Compound & Symmetry & Theory & Volume [Å³ per atom] \\
\hline
LaNi2Si2 & P4/nmm & PET-MAD-S 1.6 (machine-learned potential) & 16.0 \\
ordered AlAs0.125P0.375Sb0.5 & C2, #5 & HSE06 & 24.8 \\
Zn4SrO5 & C2/m, #12 & PBEsol & 11.4 \\
CsI2Br & Pnma & r2SCAN+D4 & 44.1 \\
Zn3PdPt2Zr3 & P-62m, #189 & MACE-MPA-0 (machine-learned potential) & 17.8 \\
Au2Pd6Zr & C2/m, #12 & SevenNet-0 (machine-learned potential) & 16.4 \\
Ag2GeTe3 & Cmc2_1, #36 & r2SCAN & 31.4 \\
Cu4Ag4Pt3Ru3 & P-1, #2 & SevenNet-l3i5 (machine-learned potential) & 15.1 \\
Al4CdSbAs3Se & Pm, #6 & PET-OMAD-S (machine-learned potential) & 25.0 \\
Ga3NiIr2Ti3 & P-62m, #189 & r2SCAN & 14.5 \\
Zr6C4NO & C2/m, #12 & r2SCAN & 12.8 \\
Ga3Ru8V4Si & Pmmm, #47 & PBEsol & 13.1 \\